Calculated properties

AlN (No. 186), I2-type BSF on (0001), under 3% compressive strain along the plane's normal, counting the work against that constant stress
functional: LDA on r2SCAN geometries
step in an electron's potential energy across the fault (going towards the cation face): -0.784 eV